r2SCAN run on O at the (11-23)[1-100] symmetric tilt grain boundary of hcp Ru, Γ = 1/0.83 atoms/nm² (remark: this method missed its lab check) finished: segregation energy from an interstitial site in bulk Ru (negative if bound) (most stable site) = -1.72 eV